Calculated properties

| Crystal | System | Theory | Remark | Result |
|---|---|---|---|---|
| zinc-blende SeZn | N–Al defect pair (N_Se–Al_Zn), q = 0, C3v | r2SCAN | - | Al-N bond distance at the defect in the 64-site cell with one k-point 1.857 Å; total spin magnetic moment 0 Bohr magnetons |
| AlN(0001) with a 3:4 ratio of adsorbed F to top-layer Al | surface Al atom (bonded to 3 N; 1.9 Å below the adsorbate-free surface's top heavy atom) beside intact adsorbed InMe3, adsorption density 1.00 nm⁻² | r2SCAN+rVV10 | the slab has an unscreened polarization field; partly dissociated, with a bond stretched by over 18%; at best metastable, as a reacted form is lower; a bond of the surface opens | bond distance R(Al–N) 1.86 Å |